According to ωB97M-V//ωB97X-D3(BJ), gaseous Hf(NMe2)(OMe) (name: (dimethylamido)(methoxo)hafnium) (remark: not checked against measurements) has a vertical ionization energy of 6.36 eV and an IP_ad of 6.02 eV. According to PBEsol on r2SCAN+rVV10 geometries, an anatase TiO2 supercell of 16 formula units with 1 La and 1 Ta substituting for Ti (stress-free C2 structure, lowest-energy arrangement identified, parent anatase axes, a ≤ b) (remark: this method missed its lab check) has an optical dielectric constant ε_opt (E ∥ a) of 6.23, an ε^∞_bb of 6.23 and an optical permittivity ε∞ along c of 5.62. At the r2SCAN with half a core hole level, an O atom (neighbours Zn at 2.02 Å (which has 4 O), In at 2.04 Å (5 O), Zn at 2.11 Å (5 O), In at 2.12 Å (6 O)) in amorphous In-Ga-Zn oxide (In:Ga:Zn = 4:2:3) (defect-free, quenched sample 1, 1 eV broadening, energy scale calibrated to ZnO's measured peak) (remark: such values missed their lab check; a learned potential made the glass) shows an O K-edge absorption onset at a cross section of 0.25 Mb of 531.32 eV, an absorption-weighted mean photon energy ⟨E⟩ at the O K edge from 528 to 548 eV of 538.95 eV, an E_peak (O K-edge XAS, peak 1 of 5) of 533.6 eV, an O K-edge photoabsorption peak location (no. 2 of 5) of 535.4 eV, an O K-edge absorption peak energy (3rd of 5 peaks) of 538.4 eV and an O K-edge XAS peak position (4th of 5 peaks) of 540.7 eV. According to PW6B95-D3(BJ)//ωB97X-D3(BJ), the gas-phase ligand exchange Rh(C2H4)2(acac) + BH3 → RhH(C2H4)2 + BH2OC(CH3)(CHC(CH3)(O)) (acac: acetylacetonate) (remark: not checked against measurements) has a 298 K reaction enthalpy of -51.1 kJ mol⁻¹. According to r2SCAN+rVV10, the etch step (*O)3SiCl + HCl(g) → (*O)2SiCl2 + *OH (HCl breaking the Si-O back bond) on α-cristobalite SiO2(101) surface with 4.9 single silanols/nm² (computational cell spanning 1.63 nm² in the surface plane) has a d(Si–Cl) of the new bond in the product of 2.04 Å and a d(O–H) of the new bond in the product of 0.96 Å. According to ωB97M-V//PBE0-D3(BJ), the gas-phase reaction CoCp(chd) → Co(chd) + Cp (chd: 1,3-cyclohexadiene) (remark: not checked against measurements; unsure, as CCSD(T) disagrees; a ground state's spin is unsure) has a BDE at 298 K of 412.9 kJ mol⁻¹, a Gibbs free energy change of the reaction at 298 K and 1 bar of 348 kJ mol⁻¹, a Gibbs free energy change of the reaction at 500 K and 1 bar of 303 kJ mol⁻¹ and a Gibbs free energy change of the reaction at 700 K and 1 bar of 259 kJ mol⁻¹. At the ωB97M-V/SMD//B3LYP-D4 level, F⁻-induced Si–Si bond scission in the silicon model cluster SiF3–SiH3 in water (associative pathway, 3 additional explicit waters, etchant concentration 1 mol/L) (remark: this method missed its lab check; no saddle was found, so a constrained structure stands in for it; in ωB97M-V/SMD it lies below a neighboring minimum, so is no barrier from that side) shows a first transition-state free energy referenced to the reactants at infinite separation (silicon–fluorine bond formation, 25 °C) of 31.6 kJ mol⁻¹. At the r2SCAN + T-matrix and Boltzmann transport level, N incorporated on the O sublattice in monoclinic gallium sesquioxide (three-coordinate oxygen site (two Ga_tet neighbors), defect charge -1, electron–phonon scattering not included, 1 × 10²⁰ defects per cm³) (remark: this method missed its lab check on dopants that give free carriers) shows a mean phonon-defect scattering rate τ⁻¹ at 1.5 THz from the mass perturbation VM alone of 0.00029 ns⁻¹, a mean phonon-defect scattering rate τ⁻¹ at 2 THz from the mass perturbation VM alone of 0.0010 ns⁻¹, a mean phonon-defect scattering rate τ⁻¹ at 3 THz from the mass perturbation VM alone of 0.0050 ns⁻¹, a mean phonon-defect scattering rate τ⁻¹ at 4 THz from the mass perturbation VM alone of 0.019 ns⁻¹ and a mean phonon-defect scattering rate τ⁻¹ at 6 THz from the mass perturbation VM alone of 0.92 ns⁻¹.